First-principles data

1. trigonal Mo3Se2Te6Ti [P3m1], neutral Te vacancy (VTe) (site 3 of 6), 36-atom cell, from the pure elements: vdW-DF-C09 (remark: doubtful: it includes the strain energy of another functional's geometry) formation energy 2.94 eV
2. tetragonal Rh3W [I4/mmm], (100) surface plane, 5.7 Å film: r²SCAN surface energy per unit area 3.03 J/m2